Simulation summary

Task: estimate the PBEsol ΔSCF on r²SCAN+rVV10 geometries result for a C atom (bonded to 3 H and In; one of 2 alike) of intact adsorbed InMe3 on fluorinated monoclinic HfO2(-111), with 18.3 F per nm² (coverage 0.76 per nm²) (remark: its lab check passed, but had no case like this; the surface is metastable, as it has a lower form; partly dissociated, with a bond stretched by over 18%; at best metastable, as a reacted form is lower; a bond of the surface opens).
Answer: EB(C 1s) (adsorbate-free surface E_vac = 0, calibrated to one experimental line) 290.53 eV

Q: What does PBEsol on HSE06 geometries give for Li incorporated on the Ga sublattice in β-Ga₂O₃ (C2/m, no. 12) (charge 0, spin 1, on the Ga site with 4 O at a mean 1.84 Å, about C1 symmetry, nucleus: Ga with 6 O at 1.93 to 2.06 Å, 2.02 Å from the atom with the most spin, mean of 2 alike)?
A: The ⁶⁹Ga quadrupole coupling constant is 11.3 MHz and the integrated spin magnetization in the atom's Voronoi volume is -0.006 electrons.

Q: What does DFT (r2SCAN) give for an interstitial Al atom in low-density a-SiO₂ (in charge state 0, mean value across supercells) (remark: not checked against measurements; the glass is a bond-switching model; a saddle is unconfirmed)?
A: The migration barrier over 10 Å from the lowest-energy site is 1.98 eV.

Task: estimate the r²SCAN on HSE06 geometries result for the In-Ni pair (In_Si–Niᵢ) in diamond cubic Si (Fd3̄m, no. 227) (charge 0, spin 1/2, about Cs symmetry, nucleus: Si with 4 Si at 2.36 Å, 5.89 Å from the atom with the most spin, mean of 2 alike) (remark: the isotropic part lacks core polarization).
Answer: A_iso(²⁹Si) -17.6 MHz and A_dip(²⁹Si) (A∥ = A_iso + 2A_dip) -2.97 MHz

Q: What does HSE06 ΔSCF on r²SCAN+rVV10 geometries give for a C atom (bonded to 3 H and Ga; one of 3 alike) of intact adsorbed GaMe3 on α-quartz SiO₂(101̄0) with 7.6 vicinal silanols per nm² (surface concentration Γ = 0.76 nm⁻²) (remark: its lab check passed, but had no case like this)?
A: The EB(C 1s) (adsorbate-free surface E_vac = 0, calibrated to one experimental line) is 288.98 eV.

Task: estimate the LAK on r²SCAN geometries result for an O atom (bonded to 2 In and 2 Zn; 2.96 Å from the defect) at an O vacancy holding one H (charge -1; as H on metal; the missing O was bonded to 2 In and 2 Zn; nearest metals Zn at 1.9 Å, In at 2.1 Å, In at 2.3 Å, Zn at 2.7 Å and Zn at 3.2 Å) in non-crystalline In-Zn oxide of metal composition In:Zn = 1:2 (remark: such values missed their lab check; a learned potential made the glass; it may ionize in a larger cell; metals trap two of the electrons, and in HSE06 such forms are almost never as stable as charge +1).
Answer: C_Q (e²qQ/h) of ¹⁷O 1.65 MHz

Q: What does HSE06 on r²SCAN geometries give for an In atom (bonded to 5 O; to 6 O without the defect; 2.55 Å from the defect) at an O vacancy holding one H (charge +1; as H on metal; the missing O was bonded to 2 In and 2 Ga; nearest metals Ga at 1.9 Å, In at 2.3 Å, Ga at 2.4 Å, In at 2.5 Å and Ga at 3.4 Å) in amorphous In-Ga oxide (In:Ga = 3:1) (remark: such values missed their lab check, which had only other elements; a learned potential made the glass; the structure isn't a minimum in HSE06; includes a lasting rearrangement of the glass)?
A: The C_Q (e²qQ/h) of ¹¹⁵In is -254 MHz.

Task: estimate the DFT (r2SCAN) result for CuI (F-43m).
Answer: unit-cell edge length a 6.013 Å

Q: What does r²SCAN+rVV10 give for the reaction Ge2H6(g) + Cl* → GeH3* + GeH3Cl(g) (exchange with a surface group; the two bonds swap partners) at a surface Ge atom on Cl-covered Ge(110) (1.36 nm² cell) (remark: includes the strain of a crowded layer)?
A: The zero-point energy correction to the adsorption energy before reaction is 0.02 eV.

Q: What does HISS give for Si on Al's site next to interstitial H in α-Al2O3 (R-3c) (net spin 1 μB at charge +1 and 0 μB at charge 0, in a metastable form at charge +1) (remark: one charge is never the lowest (negative U); this method missed its lab check)?
A: The ε(+1/0) − Ev is 4.67 eV and the Ec − ε(+1/0) is 4.78 eV.

Task: estimate the ωB97M-V with measured sublimation enthalpies result for the reaction Cu(P(CH3)3)Cp(g) + 25/4 O2(g) → Cu(s) + P(CH3)3(g) + 5 CO2(g) + 5/2 H2O(g) (remark: this method missed its lab check).
Answer: enthalpy change of the reaction at 298 K -27.64 eV

Q: What does HSE06 on r²SCAN geometries give for an O atom (bonded to 2 Ga and 1 Zn; 3.26 Å from the defect) at interstitial H (charge +1; as a hydroxyl; nearest metals Ga at 2.4 Å, Ga at 2.4 Å, Ga at 2.8 Å, Ga at 3.0 Å and Ga at 3.1 Å) in non-crystalline Ga-Zn oxide of metal composition Ga:Zn = 5:1 (remark: such values missed their lab check; a learned potential made the glass)?
A: The C_Q (e²qQ/h) of ¹⁷O is 4.66 MHz.

Task: estimate the PBE0-D3(BJ)//ωB97X-D3(BJ) result for the gas-phase dissociative ionization e⁻ + MnCp(CO)(NCMe) → MnCp(NCMe) + CO⁺ + 2 e⁻ (NCMe: acetonitrile) (remark: not checked against measurements; a ground state's spin is unsure).
Answer: thermochemical onset at 0 K 14.26 eV

Task: estimate the B2GP-PLYP-D3(BJ)//ωB97X-D3(BJ) result for the gas-phase dissociative electron attachment e⁻ + IrCp(CO)(thf) → IrCp(CO)⁻ + THF (thf: tetrahydrofuran) (remark: not checked against measurements).
Answer: thermochemical onset at 0 K -0.42 eV

Task: estimate the r²SCAN with semicore states result for an O atom (bonded to 1 In and 3 Zn at 1.91 to 2.21 Å) in non-crystalline In-Zn oxide of metal composition In:Zn = 1:1 (quenched sample no. 5, free of defects) (remark: such values missed their lab check; a learned potential made the glass).
Answer: C_Q (e²qQ/h) of ¹⁷O 2.05 MHz

Task: estimate the r²SCAN+rVV10 result for polar orthorhombic HfO₂ (space group Pca2_1) with 9.38% of the cations replaced by Ga and 9.38% by V (stress-free, Hf₂₆Ga₃V₃O₆₄ SQS supercell, one configuration) (remark: not checked against measurements).
Answer: direction-averaged optical permittivity 5.02

Q: What does G0W0@ωB97X-D3(BJ)//ωB97X-D3(BJ) give for gaseous Mg(NH2)(NHtBu) (name: amido(tert-butylamido)magnesium) (remark: not checked against measurements)?
A: The binding energy of occupied level 2, counted from the highest, with levels of like energy grouped is 8.7 eV, the binding energy of occupied level 3, counted from the highest, with levels of like energy grouped is 10.8 eV, the binding energy of occupied level 4, counted from the highest, with levels of like energy grouped is 11.9 eV, the binding energy of occupied level 5, counted from the highest, with levels of like energy grouped is 12.4 eV, the binding energy of occupied level 6, counted from the highest, with levels of like energy grouped is 13.0 eV and the binding energy of occupied level 7, counted from the highest, with levels of like energy grouped is 13.1 eV.

Task: estimate the ωB97X-D3(BJ) result for the transition state for conversion of Hf(CH₃O)₄ and CH₃CH₂OH into Hf(CH₃CH₂O)(CH₃O)₃ and CH₃OH by homogeneous vapor-phase protonolysis (S = 0 pathway).
Answer: modulus of the imaginary frequency ω‡ 856 cm-1 and overall charge on the first reactant's atoms by Hirshfeld (stockholder) partitioning -0.02 e

Task: estimate the rev-vdW-DF2 result for the band of the Mo-Cl stretch of Cl bonded to Mo (one mode per cell) at the reacting site after the step MoO2Cl2 → MoO2Cl* + Cl* on pristine GaAs(110) (cell area 1.4 nm²) (remark: the product may have lower forms).
Answer: vibrational frequency in the harmonic approximation 434 cm-1

Q: What does optB86b-vdW on r²SCAN geometries give for Bi incorporated on the Al sublattice in tetragonal TiAlN₂ (titanium aluminum nitride) (I4₁/amd, no. 141) (alloy with ordered site occupancies) (remark: not checked against measurements)?
A: The dissolution energy of Bi with elemental bulk Bi and Al as reference states is 8.60 eV.

Q: What does r²SCAN on HSE06 geometries give for vanadium incorporated on the In sublattice in bixbyite In₂O₃ (charge +1, spin 1/2, on the In site with 6 O at a mean 2.19 Å, about C2 symmetry, nucleus: In with 6 O at 2.15 to 2.35 Å, 3.37 Å from the atom with the most spin, mean of 2 alike)?
A: The ¹¹⁵In nuclear quadrupole coupling constant is 202 MHz and the integrated spin magnetization in the atom's Voronoi volume is 0.002 electrons.

Q: What does hybrid DFT (HSE06) give for polar orthorhombic HfO₂ (space group Pca2_1) with 3.12% of the cations replaced by Y and 3.12% by V (stress-free, Hf₃₀YVO₆₄ SQS supercell, one configuration) (remark: not checked against measurements)?
A: The direction-averaged optical permittivity is 4.46.

Task: estimate the ωB97X-D3(BJ) result for the precursor complex in the gas-phase ligand metathesis of TiH₃Cl with AlH₃ giving TiH₄ and AlH₂Cl (in the singlet electronic state).
Answer: Mayer bond order of the additional H–Al bond between the two reactants 0.65 and overall charge on the first reactant's atoms by Hirshfeld (stockholder) partitioning -0.17 e

Q: What does HSE06 on r²SCAN geometries give for an In atom (neighbours O at 2.11, 2.12, 2.13 and 2.25 Å; H at 1.82 Å; nearest metal Zn at 3.19 Å; 1.82 Å from the defect) at an O vacancy holding one H (charge +1; as H on metal; the missing O was bonded to 4 In; nearest metals In at 1.9 Å, In at 2.4 Å, In at 2.4 Å, In at 2.8 Å and Zn at 3.5 Å) in amorphous In-Zn oxide (In:Zn = 2:1) (remark: such values missed their lab check, which had only other elements; a learned potential made the glass)?
A: The C_Q (e²qQ/h) of ¹¹⁵In is -122 MHz and the electric field gradient asymmetry parameter is 0.69.

Q: What does PBEsol on HSE06 geometries give for the La-Nb pair (La_Zr–Nb_Zr) in monoclinic ZrO₂ (charge +1, spin 1/2, about C1 symmetry, nucleus: Zr with 7 O at 2.01 to 2.50 Å, 2.21 Å from the atom with the most spin) (remark: a lower, rearranged state exists; the isotropic part is numerically unsure by about 3 MHz; the isotropic part lacks core polarization)?
A: The ⁹¹Zr isotropic hyperfine coupling constant is 10.3 MHz.

Q: What does DFT (r2SCAN) give for Zn₂SnO₄ (P₄₁₂₂) with 25% of the Sn sites occupied by Ta (3.1×10²¹ cm⁻³) (periodic neutral impurities, r2SCAN lattice of the undoped host, spin-orbit coupling neglected) (remark: not checked against measurements; the Fermi level is uncertain)?
A: The Fermi energy EF above the conduction-band minimum (CBM) is 1.689 eV.

Q: What does LC-ωPBE give for a Si dangling bond (backed by two Si and one Ge, a model of the Pb1 centre) near the interface of SiO₂ layer on Si₀.₇₅Ge₀.₂₅(001) strained to match silicon in-plane (1.0 Å into the Si0.75Ge0.25 from interface 1, total charge 0, reaction: Si• + NH3 → Si-NH2 + H) (remark: one path at one site in one model; the bonds that change differ from those named; the released atom ends up bonded, not free; not checked against measurements)?
A: The initial-state energy, EIS, with the lone neutral dangling bond and NH₃ in the gas phase as the energy zero is 0.09 eV and the energy at the top of the minimum-energy path relative to the unreacted neutral dangling bond and isolated NH₃ is 1.98 eV.

Task: estimate the HSE06-D3(BJ)//r²SCAN+rVV10 result for the reaction F* + H* → HF(g) (recombinative desorption) at the two atoms of one dimer (Ge-F and Sn-H) on clean Ge(001)-(2×1) apart from the reaction site (2.56 nm² surface cell) (remark: r2SCAN+rVV10 missed its lab check on barriers).
Answer: barrier height 1.70 eV and reverse barrier from the adsorbed products 0.86 eV

Task: estimate the result of a collision-limit estimate on ωB97M-V//PBE0-D3(BJ) for the gas-phase reaction [ZnMe(OEt)]2 → 2 ZnMe(OEt) (remark: not checked against measurements).
Answer: upper limit of log10 k∞ (k∞ in s⁻¹) at 200 °C 1.7, upper limit of log10 k∞ (k∞ in s⁻¹) at 300 °C 4.7 and upper limit of log10 k∞ (k∞ in s⁻¹) at 400 °C 6.8

Task: estimate the binary-encounter-Bethe (BEB) theory on G0W0 levels//ωB97X-D3(BJ) result for gaseous LaFCl2 (name: dichlorofluorolanthanum) (remark: not checked against measurements).
Answer: total electron ionization cross section at 12 eV 0.269 Å², total electron ionization cross section at 15 eV 2.29 Å², total electron ionization cross section at 20 eV 5.43 Å², total electron ionization cross section at 30 eV 9.38 Å², total electron ionization cross section at 50 eV 12.7 Å² and total electron ionization cross section at 70 eV 13.4 Å²

Task: estimate the harmonic transition-state theory on r²SCAN+rVV10//rev-vdW-DF2 result for the reaction Mo(N(CH3)2)4* → Mo(N(CH3)2)3* + N(CH3)2* on Mo(321) precovered with 3.0 N(CH3)2 per nm² (surface cell area 1.67 nm²) (remark: the same calculation in rev-vdW-DF2 missed its lab check on clean surfaces' barriers; may be too fast, as any rise to the separated fragments isn't counted).
Answer: log10(k1/s⁻¹), forward step, T = 200 °C 10.4, log10(k1/s⁻¹), forward step, T = 300 °C 10.9, log10(k1/s⁻¹), forward step, T = 400 °C 11.2 and common logarithm of the reaction probability per surface collision from the gas phase at 300 °C, layer blocking not included 0.0

Task: estimate the PBEsol on HSE06 geometries result for Ru on Ga's site in zinc-blende GaP (F-43m) (charge -1, spin 1, about C3v symmetry, nucleus: P with 1 Ru at 2.27 Å and 3 Ga at 2.36 to 2.37 Å, 2.27 Å from the atom with the most spin) (remark: the ground state is unsure; the isotropic part lacks core polarization; in a test radical the isotropic part was over 25% off the all-electron value).
Answer: isotropic ³¹P hyperfine coupling constant -17.9 MHz and ³¹P anisotropic hyperfine coupling constant b (A∥ = a + 2b) -1.56 MHz